Formula, Symmetry, Method, Highest polar LO phonon frequency [cm-1]
MgInAlS4, I-4, DFT-r2SCAN, 486
lithium nickel phosphate, Cmcm, r2SCAN+U and HSE06, 1187
BiAlTe3, P21/m, r2SCAN and r2SCAN+rVV10, 374
AgGaSnSe4, I-4, r2SCAN and r2SCAN+rVV10, 264
delafossite AgRhO2, R-3m, DFT-r2SCAN, 642
sodium hexachlororhodate(III), P-31c, DFT-r2SCAN, 325
Cu2GaBSe4, I-4, DFT-r2SCAN, 543
Cs2Pt3S4, Fmmm, r2SCAN and r2SCAN+rVV10, 316
BiMgMnO6, P-1, r2SCAN+U and HSE06, 673
Sr2MgSb2, Cmc21, r2SCAN and r2SCAN+rVV10, 272
ordered Ga0.5Al0.5Sb, P-4m2, r2SCAN and r2SCAN+rVV10, 340
maricite-type sodium manganese phosphate, -, r2SCAN+U and HSE06, 1143
Ba4NiO6, R-3c, r2SCAN+U, 505
suolunite (Ca2Si2O5(OH)2·H2O), Fdd2, DFT-r2SCAN, 3276
SrBiO2(NO3), Cm, DFT-r2SCAN, 1490
CaAgF4, I4/mcm, r2SCAN and HSE06, 504
SrAlON, Pca21, DFT-r2SCAN, 851
Ba2YbSbO6, Fm-3m, r2SCAN and PBEsol+U, 698
BaCa(CO3)2, P21/m, DFT-r2SCAN, 1593
MgAlO(PO4), P21/c, DFT-r2SCAN, 1246
HgCd2SeS2, Cmc21, r2SCAN and r2SCAN+rVV10, 289
ordered CdTe0.2S0.8, I-4m2, r2SCAN and r2SCAN+rVV10, 287
YAgP2Se6, P-31c, r2SCAN and r2SCAN+rVV10, 453
Au3SnP7, P21/m, DFT-r2SCAN, 462